First-principles data

Formula  Symmetry  System  Theory  Formation enthalpy [eV per atom]
Mg2GeO4  P4_122  non-spin-polarized  r²SCAN  -2.54